DFT results

DFT-r2SCAN gives MgTiO3 (space group P4mm) (at 2.5 GPa) a volumetric strain of -3.338 %.
DFT-PBEsol gives KPb₂PCl₂ (space group P6̄m2, hexagonal) (2 GPa) a volumetric strain of -5.022 %.
DFT-PBEsol gives Co₅Ge₂Si₃ (space group P4/mmm, tetragonal) (6 GPa) a volumetric strain of -2.719 %.
DFT-PBEsol predicts that Hf₂Ag (space group I4/mmm, tetragonal) (1.5 GPa) has a volumetric strain of -1.159 %.